First-principles data

formula, system, theory, remark, Se 3d core-level binding-energy shift relative to the mean line inside the defect-free monolayer WSe2 [eV]
a-HfO2/1L-WSe2 heterostructure, Se atom (bonded to 3 W at 2.50 Å; 3.5 Å from the defect's centre; 1.4 Å into the monolayer WSe2 from the other interface) at a Se vacancy (charge -1; spin moment 1 μB; 1.6 Å into the monolayer WSe2 from the interface) in a stack, HSE06 ΔSCF on HSE06+D3(BJ) geometries, atoms' shifts narrowly missed their lab check; one small model of the interface; the mean of any spin-split line, -0.56